Compound & Symmetry & Theory & PDOS(E_F) of cerium 5d orbitals per eV per atom of Ce & PDOS(E_F) of cerium 4f orbitals per eV per atom of Ce & PDOS(E_F) of platinum 5d orbitals per eV per atom of Pt & PDOS(E_F) of tin 5s orbitals per eV per atom of Sn & PDOS(E_F) of tin 5p orbitals per eV per atom of Sn \\
\hline
CePt2Sn2 & P4/nmm & r²SCAN & 0.81 & 0.42 & 0.29 & 0.038 & 0.40 \\